Compound  System  Functional  Remark  Result
amorphous InGaZnO4 (cooled at 270 K/ps)  O atom (of a hydroxyl; neighbours Ga at 1.93 Å (which has 4 O), Zn at 2.00 Å (4 O), Ga at 2.29 Å (5 O); H at 0.968 Å; 0.97 Å from the defect) at interstitial H (charge +1; as a hydroxyl; nearest metals Ga at 2.5 Å, Zn at 2.5 Å, Ga at 2.7 Å, Ga at 3.4 Å and In at 3.4 Å)  r2SCAN  such values missed their lab check; a learned potential made the glass  ¹⁷O C_Q -6.61 MHz; EFG asymmetry parameter η 0.43
amorphous InGaO_x (In/Ga = 1/1)  O atom (bonded to 2 In and 2 Ga at 1.98 to 2.10 Å), quenched, defect-free, sample ID 2  r2SCAN with semicore states  such values missed their lab check; a learned potential made the glass  ¹⁷O C_Q -1.78 MHz
non-crystalline In2O3  O atom (bonded to 3 In; 3.25 Å from the defect) at an O vacancy (charge +2; the missing O was bonded to 3 In; nearest metals In at 2.1 Å, In at 2.1 Å, In at 2.3 Å, In at 3.5 Å and In at 3.6 Å)  r2SCAN  such values missed their lab check; a learned potential made the glass; includes a lasting rearrangement of the glass  ¹⁷O C_Q 5.48 MHz; EFG asymmetry parameter η 0.43
amorphous 1:1:2 indium-gallium-zinc oxide  O atom (bonded to 1 In and 2 Ga at 1.86 to 2.10 Å), quenched, defect-free, sample ID 6  LAK on r2SCAN geometries  such values missed their lab check; a learned potential made the glass  ¹⁷O C_Q 5.58 MHz